PtRh2Cd [#65], keeping the PtRh2Zn lattice; r²SCAN; average nearest-neighbor distance: 2.694 angstrom; average distance from the Cd site to its 12 nearest neighbors: 2.709 angstrom
CdCu2ZnO4 [P-42m]; r²SCAN; incompressibility: 127 GPa
Ni2CuGa [#139]; MS2 (remark: doubtful: it includes the strain energy of another functional's geometry); formation enthalpy: -0.29 eV atom⁻¹
TaWRe2P4 [#42]; PET-OMat-S (machine-learned potential); formation enthalpy: -0.41 eV atom⁻¹
LaGaSe2 [#4]; HSE; lowest zone-centre optic mode frequency (negative when imaginary): 49.90 1/cm
Tl2Ga2AlSb5 [#160]; HSEsol; volume: 31.1 Å³/atom
α-ThSi2-type LaSi2; r²SCAN; formation enthalpy: -0.71 eV atom⁻¹ [expt.: formation enthalpy = -44.4 kcal/mol, or -0.642 eV/atom (298 K)]
InAlN2 [Pmm2]; r²SCAN; mass density: 5.507 g cm⁻³; average nearest-neighbor distance: 1.992 angstrom; unit-cell edge length a: 3.299 angstrom; cell length b: 3.299 angstrom; lattice parameter c: 14.11 angstrom; average distance from the N site to its 4 nearest neighbors: 2.032 angstrom